Compound & Case & Functional & Remark & Result \\
\hline
a-SiO2 (4.1 OH/nm²) & band of the Si-O stretch of OH bonded to Si (mixed with the motion of the slab's own bonds; the higher in wavenumber of 2 such; one mode per cell) at the reacting site before the step O-H* + SiPh(OMe)3 → O-SiPh(OMe)2* + MeOH, simulation cell of 1.5 nm² & PBEsol & one small patch, and a learned potential made the glass & average length of the stretching bonds 1.629 angstrom \\
otherwise H-terminated Si(110) & band of the Si-Cl stretch of Cl bonded to Si (one mode per cell) at the reacting site before the step SiH2Cl* → SiH* + HCl(g) (at two bonded surface atoms (Ge-SiH2Cl and Ge-H)), simulation cell of 1.3 nm² & r²SCAN+rVV10 & - & average length of the stretching bonds 2.065 angstrom; Cartesian spring constant between the bonded atoms along the internuclear axis 14.3 eV/Å² \\
β-Si3N4(0001) with 6.0 NH2/nm² and 6.0 NH/nm² & band of the symmetric N-H stretch of NH2 bonded to Si (one mode per cell) at the reacting site before the step N-HfCl3* + NH3 → N-HfCl2(NH2)* + HCl (earlier: HfCl4 binds at N-H and loses Cl as HCl), simulation cell of 1.5 nm² & rev-vdW-DF2 & - & average length of the stretching bonds 1.018 angstrom \\
OH-terminated α-Al2O3(0001) with 15.3 bridging OH nm⁻² & band of the O-H stretch of OH bonded to two Al (the higher in wavenumber of 2 such; 2 modes per cell) at the reacting site before the step O-H* + HfCl4 → O-HfCl3* + HCl, simulation cell of 1.4 nm² & r²SCAN+rVV10 & - & average length of the stretching bonds 0.957 angstrom; Cartesian spring constant between the bonded atoms along the internuclear axis 51.1 eV/Å² \\